DFT results

Within HSE06, ordered CaTe$_{0.8}$Se$_{0.2}$ in Immm is found to have a computed band gap of 2.29 eV.

Within r²SCAN, Mn11Ge8 in Pnma is found to have a volume per atom of 14.1 Å³/atom.

Within r2SCAN+SOC, the sodium aluminum tin oxide Na$_2$Al$_2$SnO$_6$ in P-31m is found to have a spin-splitting energy ΔE (VB) of 0.00 meV, a valence-band linear Rashba/Dresselhaus spin-splitting coefficient of 0.00 eV Å, a spin splitting Δ$_{CB}$ of 0.00 meV and a CB spin-splitting coefficient α of 0.00 eV Å.

the cesium sodium cerium sulfide Cs$_2$Na$_2$CeS$_4$ in C2/m was studied in r2SCAN+rVV10 shifted to the HSE06 gap, where its computed excess of the optical onset over the energy gap equals 0.35 eV, its optical absorption edge at 10 μm⁻¹ (direct transitions only) equals 2.71 eV, its direct absorption coefficient at 589 nm equals 0.00 per μm and its ideal solar conversion efficiency of a 0.5 micron thick PV cell without phonon-assisted absorption equals 11.9 %.

Within HSE06, the barium cadmium zinc fluoride BaCdZn$_2$F$_8$ in P-1 is found to have a computed minimum vertical gap between the valence and conduction bands of 6.35 eV and a computed band gap with SOC of 6.09 eV.

SiH2Cl6 in C2/c was studied in r2SCAN+SOC, where its spin-splitting energy ΔE (VB) equals 0.00 meV, its valence-band linear Rashba/Dresselhaus spin-splitting coefficient equals 0.00 eV Å, its spin splitting Δ$_{CB}$ equals 0.00 meV and its CB spin-splitting coefficient α equals 0.00 eV Å.

intermetallic Mg$_2$PdGa$_6$ in C2/m was studied in r²SCAN, where its interband ε$_2$ at 0.5 eV equals 89, its interband ε$_2$ at 0.75 eV equals 75, its interband ε$_2$ at 1 eV equals 51, its interband ε$_2$ at 1.25 eV equals 49, its interband ε$_2$ at 1.5 eV equals 42 and its interband ε$_2$ at 2 eV equals 29.

Within r2SCAN+rVV10, elpasolite Cs2NaScBr6 is found to have a V$_{zz}$(Cs) of 0.00 ×10²¹ V/m², a V$_{zz}$(Na) of 0.00 ×10²¹ V/m², a V$_{zz}$(Sc) of 0.00 ×10²¹ V/m², a V$_{zz}$(Br) of 12.5 ×10²¹ V/m², a Br-site field-gradient asymmetry parameter of 0.00 and a Br quadrupolar coupling constant C$_Q$ (absolute value) of 93.0 MHz.

the barium strontium gallium oxide Ba$_2$SrGaO in P4/mmm was studied in r2SCAN+rVV10, where its net spin moment equals 0.00 Bohr magnetons per atom.

Within r²SCAN, Pd6Zn5As in Immm is found to have a shortest Pd–Zn distance of 2.58 angstrom and a shortest Pd–As distance of 2.63 angstrom.

Within r2SCAN+U, monoclinic sodium hexafluorovanadate(III) is found to have a mean atoms-in-molecules (AIM) charge on Na of 0.91 e, a mean atoms-in-molecules (AIM) charge on V of 2.11 e and a mean atoms-in-molecules (AIM) charge on F of -0.81 e.

the silver manganese aluminum telluride Ag$_2$MnAlTe$_4$ in I-4 was studied in r2SCAN+rVV10, where its V$_{zz}$(Mn) equals -0.90 ×10²¹ V/m², its Mn-site field-gradient asymmetry parameter equals 0.00, its Mn quadrupolar coupling constant C$_Q$ (absolute value) equals 7.19 MHz, its highest zero-field quadrupole resonance frequency of the Mn nuclei equals 2.16 MHz, its V$_{zz}$(Al) equals -0.14 ×10²¹ V/m² and its Al-site field-gradient asymmetry parameter equals 0.00.

Within r2SCAN+rVV10, C$_{11}$H$_{13}$NO$_3$S in P-1 is found to have a V$_{zz}$(N) of -10.7 ×10²¹ V/m², a N-site field-gradient asymmetry parameter of 0.16, a N quadrupolar coupling constant C$_Q$ (absolute value) of 5.29 MHz, a highest zero-field quadrupole resonance frequency of the N nuclei of 4.17 MHz, a V$_{zz}$(S) of 4.66 ×10²¹ V/m² and a S-site field-gradient asymmetry parameter of 0.20.

Within r2SCAN+U, B$_2$Mn$_5$NiO$_{10}$ in Pmc2$_1$ is found to have a mean atoms-in-molecules (AIM) charge on Ni of 1.36 e, a mean atoms-in-molecules (AIM) charge on Mn of 1.66 e, a mean atoms-in-molecules (AIM) charge on B of 2.41 e and a mean atoms-in-molecules (AIM) charge on O of -1.45 e.

Within r²SCAN, MnNi6Al5 in Cmmm is found to have a ⟨V$_{Bader}$⟩(Mn) of 10.8 Å³, a ⟨V$_{Bader}$⟩(Ni) of 16.9 Å³ and a ⟨V$_{Bader}$⟩(Al) of 5.9 Å³.

intermetallic La$_3$Al$_{11}$ in Immm was studied in r²SCAN, where its reflectance (λ = 450 nm) equals 64 %, its reflectance (λ = 550 nm) equals 63 %, its reflectance (λ = 633 nm) equals 64 % and its reflectance (λ = 650 nm) equals 64 %.

the sodium gadolinium selenide NaGdSe$_2$ in R-3m was studied in r2SCAN+rVV10, where its V$_{zz}$(Na) equals -0.069 ×10²¹ V/m², its Na-site field-gradient asymmetry parameter equals 0.01, its Na quadrupolar coupling constant C$_Q$ (absolute value) equals 0.175 MHz, its highest zero-field quadrupole resonance frequency of the Na nuclei equals 0.087 MHz, its V$_{zz}$(Gd) equals 1.95 ×10²¹ V/m² and its Gd-site field-gradient asymmetry parameter equals 0.03.

C$_6$H$_8$Li$_2$O$_{10}$S$_2$ in P-1 was studied in r2SCAN+rVV10, where its mean atoms-in-molecules (AIM) charge on Li equals 0.92 e, its mean atoms-in-molecules (AIM) charge on H equals 0.51 e, its mean atoms-in-molecules (AIM) charge on C equals 0.15 e, its mean atoms-in-molecules (AIM) charge on O equals -1.36 e and its mean atoms-in-molecules (AIM) charge on S equals 3.40 e.

intermetallic YScPdAu in Amm2 was studied in r²SCAN, where its shortest Y–Pd distance equals 2.77 angstrom and its shortest Sc–Au distance equals 2.88 angstrom.

Within r²SCAN, CuScS2 in P2/m is found to have a V$_{zz}$(Cu) of 1.26 ×10²¹ V/m², a Cu-site field-gradient asymmetry parameter of 0.37, a Cu quadrupolar coupling constant C$_Q$ (absolute value) of 6.70 MHz and a highest zero-field quadrupole resonance frequency of the Cu nuclei of 3.43 MHz.

Within r²SCAN, V2MoCr8 in C2/m is found to have a net spin moment of 0.00 Bohr magnetons per atom.

intermetallic Zr$_5$Ga$_2$Bi in I4/mcm was studied in r²SCAN, where its ⟨V$_{Bader}$⟩(Zr) equals 18.4 Å³, its ⟨V$_{Bader}$⟩(Ga) equals 23.0 Å³ and its ⟨V$_{Bader}$⟩(Bi) equals 32.0 Å³.

the praseodymium iron silicide PrFeSi$_2$ in Cmcm was studied in r²SCAN, where its ⟨V$_{Bader}$⟩(Pr) equals 19.8 Å³, its ⟨V$_{Bader}$⟩(Fe) equals 13.8 Å³ and its ⟨V$_{Bader}$⟩(Si) equals 19.3 Å³.

intermetallic V$_2$MnRu in Fm-3m was studied in r²SCAN, where its magnetization equals 0.007 T and its spin polarization at the Fermi level equals 6 %.

Within r²SCAN, intermetallic Sc$_2$ZrCo in Pnma is found to have a mean atoms-in-molecules (AIM) charge on Sc of 1.26 e, a mean atoms-in-molecules (AIM) charge on Zr of 0.16 e and a mean atoms-in-molecules (AIM) charge on Co of -2.69 e.

Within r2SCAN+rVV10, GeO (germanium monoxide) in Pmn2$_1$ is found to have a mean atoms-in-molecules (AIM) charge on Ge of 1.30 e and a mean atoms-in-molecules (AIM) charge on O of -1.30 e.

Within r²SCAN, Ce2PrSmN4 in P2/m is found to have a shortest Ce–N distance of 2.49 angstrom, a shortest Sm–N distance of 2.56 angstrom and a shortest Pr–N distance of 2.60 angstrom.

the scandium hafnium iron arsenide Sc$_3$Hf$_3$FeAs$_2$ in P-62m was studied in r²SCAN, where its Sc spin moment magnitude (with SOC) equals 0.17 Bohr magnetons, its Fe spin moment magnitude (with SOC) equals 1.93 Bohr magnetons and its total spin magnetic moment with spin-orbit coupling equals 3.10 μB per formula unit.

Within r²SCAN, TaMo7 in P4/mmm is found to have a Fermi-level DOS including spin-orbit effects of 0.44 per eV per atom.

Within r2SCAN shifted to the HSE06 gap, the barium copper vanadium oxide BaCuV$_2$O$_7$ in Pnma is found to have a refractive index along the a axis at 589 nm of 2.05, an index of refraction along b at a wavelength of 589 nm of 2.04 and a real part of the refractive index for E ∥ c at 589 nm of 1.94.

Within r²SCAN, La3Fe in Pnma is found to have a maximum spin moment within an atomic sphere of 1.90 Bohr magnetons, a mean spin splitting ⟨ΔE$_s$⟩ of the filled bands (topmost 1 eV) of 0.035 eV, a mean spin splitting ⟨ΔE$_s$⟩ of the empty bands (lowest 1 eV) of 0.036 eV, a maximum current spin polarization of 15 % and an energy of the most stable non-altermagnetic spin configuration with respect to the most stable altermagnetic one of 3.1 meV per magnetic atom.

ZnGa$_2$S$_4$ (zinc thiogallate) in I-42m was studied in r²SCAN, where its ΔE$_f$ equals -0.88 eV per atom.